Calculated properties

MgZnBr₄ (P2/m, #10), two-dimensional (2D) nanosheet, 1 ML
functional: PBE+D3(BJ)
E_vac − E_CBM: 3.60 eV

zinc-blende CdSe (F-43m), (110) surface, 10.7 Å film
functional: GGA-PBEsol
E_vac − E_CBM: 4.44 eV
lab value: CdSe (hexagonal, P63mc): electron affinity 4.95 eV

SnGeSSe (Pm), sheet, 2 layers
functional: rev-vdW-DF2
remark: doubtful
E_vac − E_CBM: 4.28 eV

stishovite (silicon dioxide), (001)-oriented surface, 4.0 Å slab
functional: GGA-PBEsol
E_vac − E_CBM: 4.95 eV
lab value: SiO2 (phase not stated): electron affinity 0.9 eV

CuPt-ordered InAlP2 (R3m), (11-20) surface, 12.1 Å film
functional: r²SCAN+SOC
E_vac − E_CBM: 4.08 eV

Pb₂SSe (P4/nmm, #129), (100)-oriented surface, 4.2 Å slab
functional: r²SCAN
E_vac − E_CBM: 3.07 eV

akimotoite (magnesium metasilicate) (R3̄, #148), (0001)-oriented surface, 4.6 Å slab
functional: RPBE+D3
E_vac − E_CBM: 1.23 eV

BeZnO₂ (P3m1, #156), (112̄0)-oriented surface, 8.9 Å slab
functional: rSCAN
E_vac − E_CBM: 3.39 eV

Sb2Te3 (Pnma), sheet, 1 layer
functional: PBE+D4
E_vac − E_CBM: 4.00 eV

InGa₂As₃ (I4̄m2, #119), (100)-oriented surface, 6.2 Å slab
functional: RPBE
E_vac − E_CBM: 4.32 eV

rock salt silver(I) chloride, (001)-oriented surface, 10.9 Å slab
functional: GGA-PBEsol
E_vac − E_CBM: 4.50 eV
lab value: AgCl (Fm-3m): electron affinity 3 eV

Ge₄SSe₃, V_Se (q = 0) center (site 2 of 3) in a sheet, 32 atoms per supercell
functional: GGA-PBEsol
E_vac − E_CBM: 3.70 eV

Ga₂PSb (P3m1, #156), (112̄0)-oriented surface, 4.1 Å slab
functional: GGA-PBE
E_vac − E_CBM: 3.77 eV

WSiC2 (R3m), (11-20) surface, 6.2 Å film
functional: r²SCAN
E_vac − E_CBM: 4.57 eV

Cd₂SSe (P3m1, #156), (112̄0)-oriented surface, 8.6 Å slab
functional: GGA-PBE
E_vac − E_CBM: 4.29 eV

InAlGa2P4 (Cm), (010) surface, 7.9 Å film
functional: GGA-PBE
E_vac − E_CBM: 3.80 eV